DFT results

When substitutional Cd on the In site in CuPt-ordered InGaP$_2$ (1 in 7) is calculated with PBEsol, the computed widest gap near the Fermi level is 0.615 eV and the computed gap between filled and empty levels is 0.000 eV. In experiments on undoped Ga0.5In0.5P (CuPt-ordered, R3m), the band gap is 1.85 eV (298 K, ordered alloy, smallest gap observed).
When trigonal TiSi$_5$C$_6$ (space group P3m1) is calculated with GFN1-xTB (tight binding), the computed widest gap near the Fermi level is 0.374 eV and the computed gap between filled and empty levels is 0.374 eV.
When substitutional N on the P site in tetragonal Ga$_2$Al$_2$PAs$_3$ (space group P$\bar{4}$m2) (1 in 4) is calculated with AM05, the computed widest gap near the Fermi level is 0.445 eV and the computed gap between filled and empty levels is 0.445 eV.
When tetragonal GaN (space group I$\bar{4}$m2) (under -2.4% of biaxial strain in the (001) plane) is calculated with PBE+D3, the computed widest gap near the Fermi level is 1.811 eV and the computed gap between filled and empty levels is 1.811 eV. Experimentally, unstrained GaN (2H, P63mc) has a band gap of 3.4 eV.